Computed values

| compound | space group | theory | formation energy per atom [eV/atom] | measured |
|---|---|---|---|---|
| Cu2ZnTiS4 | Pma2 | DFT (r2SCAN) | -0.9 | - |
| LuAgTl | P-62m | DFT (r2SCAN) | -0.3 | - |
| CaSiO₃ | R-3 | DFT (r2SCAN) | -3.2 | CaSiO3 (pseudowollastonite (α)): formation enthalpy = -377.4 kcal/mol (298 K) |
| CrVTe₂I | Pnma | DFT (r2SCAN) | -0.6 | - |
| Na₃CuF₅ | C2/c | DFT (r2SCAN) | -2.5 | - |
| Sr₂NbVO₆ | I4/m | r²SCAN+U | -3.2 | - |
| LaCrO₄F | Pnma | BEEF-vdW | -2.8 | - |
| CsI₂Br | Pnma | r²SCAN+rVV10 | -1.1 | - |
| NpCo2Si2 | I4/mmm | DFT (r2SCAN) | -0.6 | - |
| Cu₅Te₂ | R-3m | rev-vdW-DF2 | 0.0 | - |
| La₅IrPb₃ | P6₃/mcm | DFT (PBE) | -0.7 | - |
| Ca₂Pd₉B₆ | P6/mmm | DFT (r2SCAN) | -0.3 | - |
| NbBO4 | I41/a | DFT (r2SCAN) | -2.6 | - |
| Rb2SiI6 | P63mc | r²SCAN+rVV10 | -0.9 | - |
| Cs2ReCl4F2 | C2/m | r²SCAN+rVV10 | -2.0 | - |
| Ag5Pb2O6 | P1 | DFT (r2SCAN) | -0.5 | - |
| SrCoF₄ | C2/c | PBE+U | -3.3 | - |
| Ba₄MnNbO₉ | P2 | r²SCAN+U | -2.7 | - |
| TiV2O3 | P4/mmm | DFT (r2SCAN) | -2.4 | - |
| BaCuO2Br | Cmcm | r²SCANh | -1.8 | - |
| Sr6Lu17AgO32 | Pm | hybrid DFT (HSE06) | -3.4 | - |
| RbNaIrO₄ | Cm | DFT (r2SCAN) | -1.1 | - |
| MnFeO₃ | Cc | hybrid DFT (HSE06) | -1.8 | - |
| BaCd₂Sb₂ | I4/mmm | HSEsol | -0.6 | - |